Calculated properties

r2SCAN+D3(BJ) predicts that BaRuAs (space group P4/nmm) has a min. optical phonon freq. at Γ (imag. as negative) of 63.65 cm⁻¹.